First-principles data

Crystal, Space group, System, Functional, Result
cubic As1 Rh1 Zr1, F-43m, "neutral Rh_i defect, 24-atom host supercell, chemical potentials taken from the elemental phases", r²SCAN, formation enthalpy 2.27 eV
orthorhombic In2 Ir1 La1, Cmcm, -, r²SCAN, cell parameter a 4.435 Å; length of lattice vector b 10.29 Å; lattice parameter c 8.203 Å; calculated density 9.954 g/cm3; mean nearest-neighbour distance 2.841 Å; minimum interatomic distance 2.830 Å
Hg3Zn5S4Te4, Pm, "neutral Hg vacancy (next to 4 S), 32-atom cell, from the pure elements", SevenNet-0+D3(BJ) (machine-learned potential), formation enthalpy 1.18 eV
tetragonal C2 Cr2 Mo1 Nb1, P4mm, -, r²SCAN, "near-Fermi-level density of states (DOS, window half-width ≈ 0.2 eV) 0.652 states/eV per atom"